Computed values

PET-OMat-S (machine-learned potential) run on Mo6AlSi (space group Pm-3, no. 200), point defect As_{Si}, site fraction 1/4 finished: ΔE_sub = 0.77 eV
PET-OMat-S (machine-learned potential) run on orthorhombic PtSi, point defect Co_{Pt}, site fraction 1/16 finished: ΔE_sub = 0.24 eV
PBE run on CdZrN2 (space group R-3m), neutral Cd vacancy, 28-atom cell (remark: doubtful: the moment doesn't fit the electron count, so bands are partly filled on this k-mesh) finished: cell spin magnetic moment = 0.795 μB, maximum site-projected spin moment = 0.066 μB
PBEsol run on Cu8O2SeS (space group F-43m, no. 216) finished: theoretical density = 5.523 g/cc, average nearest-neighbour interatomic distance = 1.889 Å, lattice constant a = 9.219 Å, mean bond length at the S site for 4-fold coordination = 2.130 Å, mean bond length at the Se site for 4-fold coordination = 2.182 Å
revPBE run on GeSiN2O (space group P21), (100) surface, 4.8 Å film finished: calculated band gap Eg = 2.72 eV
BLYP run on Ta3Mo2(010) slab (space group Fmmm, no. 69), film thickness 6.9 Å finished: electronic density of states near the Fermi level (within about 0.2 eV) = 1.135 states/eV per atom
PBEsol run on Ta2W2TiC5 (space group I4/mmm, no. 139) (remark: without LO-TO splitting) finished: top zone-centre optical mode = 729 cm-1
PBE+D3 run on InGa3Se4 (space group P3m1), Zn substituting for In, 1 in 4 (remark: doubtful) finished: cell spin magnetic moment = 0.150 μB, maximum site-projected spin moment = 0.007 μB